At the CHGNet 0.3.0 (machine-learned potential) level, Fe1 Ge2 Mn1 Zr1 (space group I-4m2) shows a volume of 15 Å³ per atom.